DFT results

ordered Sc<sub>0.25</sub>Al<sub>0.75</sub>N (space group R3m, No. 160) (biaxially strained by -2.25% in the (11-20) plane) was studied in DD-r2SCANH, where its calculated smallest direct gap equals 5.051 eV.
KInO<sub>2</sub> (space group R-3m, No. 166) was studied in LDA, where its calculated smallest direct gap equals 0.770 eV.
C<sub>6</sub>NH<sub>6</sub>Br<sub>3</sub> (space group P2<sub>1</sub>/m, No. 11) (biaxially strained by -3% in the (001) plane) was studied in HSE06@PBE, where its calculated smallest direct gap equals 4.443 eV.
Ba<sub>2</sub>CaTe<sub>3</sub> (space group P-3m1, No. 164) was studied in HSE06, where its calculated smallest direct gap equals 2.866 eV and its hole mass (harmonic mean over directions) equals 0.399 m_e.
Cs2Rb2Au2PAs (space group Pm) was studied in HSE06, where its calculated smallest direct gap equals 1.519 eV.
Within HSE06+D3, thiourea (CH<sub>4</sub>N<sub>2</sub>S) (space group Pnma, No. 62) (P = 3 GPa) is found to have a calculated smallest direct gap of 4.383 eV.
CsLi2Cl3 (space group P-4m2) was studied in LDA, where its calculated smallest direct gap equals 5.371 eV.
Within HSE06, double perovskite LiLa<sub>2</sub>NbO<sub>6</sub> (biaxially strained by -1.2% in the (001) plane) is found to have a calculated smallest direct gap of 5.261 eV, an energy relative to the unstrained cell of 2.111 meV/atom and a mean in-plane stress, positive in tension of -1.989 GPa.
cubic NaBaTiBiO₆ (space group F4̄3m) (biaxially strained by -1% in the (001) plane) was studied in DD-RSH-CAM, where its calculated smallest direct gap equals 3.351 eV.
Te<sub>2</sub>I (space group C2/m, No. 12) ([001], [010] shear strain component = +4.5%) was studied in HSE06+D3, where its calculated smallest direct gap equals 1.365 eV, its energy relative to the unstrained cell equals 2.480 meV/atom and its shear stress equals 0.448 GPa.
Within HSE06+D3(BJ), TlOBr (space group Pmmn) is found to have a calculated smallest direct gap of 1.917 eV.
Within TPSSh, NaInSbH (space group P6<sub>3</sub>mc, No. 186) is found to have a calculated smallest direct gap of 1.408 eV.
dolomite CaMgC<sub>2</sub>O<sub>6</sub> (uniaxial strain ∥ [11-20]: +1.6%, transverse dimensions constant) was studied in HSE06, where its calculated smallest direct gap equals 7.661 eV.
Within LAK, WS<sub>2</sub> (space group P-6m2, No. 187) (P = 1 GPa) is found to have a calculated smallest direct gap of 2.094 eV. When WS2 (phase not stated) at ambient pressure is measured, the smallest direct gap is 2.06 eV (77 K, A exciton transition energy, exciton binding not added).
CuGa<sub>2</sub>AsS<sub>2</sub> (space group I-4m2, No. 119) was studied in r2SCANh, where its calculated smallest direct gap equals 1.046 eV.
Fe2TeSeS2 (space group Pm) (at 4 GPa) was studied in HSE06 (remark: doubtful), where its calculated smallest direct gap equals 0.595 eV.